Simulation summary

Compound; Symmetry; Theory; Result
TaKS3; P2_1, No. 4; HSE06 hybrid DFT; theoretical bandgap 0.86 eV
double perovskite ReCdBa2O6; -; r2SCAN meta-GGA; cell volume per atom 14.5 Å³ per atom
ReMnSr2O6 double perovskite; -; r2SCAN meta-GGA; cell volume per atom 12.7 Å³ per atom
Au2HgO4; I4_1/a, No. 88; r2SCAN+D4; ΔHf -0.32 eV atom⁻¹